{"formula": "beta-WB(150) slab", "xc": "r2SCAN", "surface energy [J/m2]": 2.79}
{"formula": "gallium hafnium nitride (Ga₂Hf₅N₃)", "sg": "R3̄m, no. 166", "case": "(011̄8) slab", "xc": "r2SCAN", "surface energy [J/m2]": 1.92}
{"formula": "intermetallic MoRu₂(010) slab", "sg": "Cmcm, no. 63", "xc": "r2SCAN", "surface energy [J/m2]": 2.61}
{"formula": "Ti3GeN2", "sg": "P63/mmc", "case": "(10-11) surface", "xc": "r2SCAN", "surface energy [J/m2]": 1.74}
{"formula": "magnesium copper phosphide (MgCuP)", "sg": "F4̄3m, no. 216", "case": "(111) slab", "xc": "r2SCAN", "remark": "may be polar", "surface energy [J/m2]": 0.87}
{"formula": "Cu₂HgSiTeS₃(010) slab", "sg": "Cm, no. 8", "xc": "r2SCAN", "surface energy [J/m2]": 0.39}
{"formula": "PH₄Br(111) slab", "sg": "P4/nmm, no. 129", "xc": "r2SCAN+rVV10", "surface energy [J/m2]": 0.26}
{"formula": "magnesium nickel hydride (Mg₂Ni₂H₅)", "sg": "P4/mmm, no. 123", "case": "(102) slab, NM calculation", "xc": "r2SCAN", "surface energy [J/m2]": 0.66}
{"formula": "titanium zinc germanide (Ti₂ZnGe₃)", "sg": "Amm2, no. 38", "case": "(111) slab", "xc": "r2SCAN", "surface energy [J/m2]": 1.34}
{"formula": "γ-CuI(100) slab", "case": "alternative termination", "xc": "r2SCAN", "remark": "may be polar", "surface energy [J/m2]": 0.97}
{"formula": "intermetallic Nd₃Cu₃Bi₄(111) slab", "sg": "I4̄3d, no. 220", "xc": "r2SCAN", "surface energy [J/m2]": 1.01}
{"formula": "Co3PdN", "sg": "Pm-3m", "case": "(211) surface", "xc": "r2SCAN", "surface energy [J/m2]": 2.05}
{"formula": "manganese nickel platinum antimonide (Mn₂NiPtSb₂)", "sg": "R3m, no. 160", "case": "(011̄2) slab", "xc": "r2SCAN", "surface energy [J/m2]": 1.19}
{"formula": "Al2Se3", "sg": "Cc", "case": "(201) surface", "xc": "r2SCAN", "surface energy [J/m2]": 0.41}
{"formula": "AuBe5-type ZrNi₅(311) slab", "sg": "F4̄3m, no. 216", "xc": "r2SCAN", "surface energy [J/m2]": 2.39}
{"formula": "BaAg₂SiS₄(101) slab", "sg": "I4̄2m, no. 121", "xc": "r2SCAN", "surface energy [J/m2]": 0.49}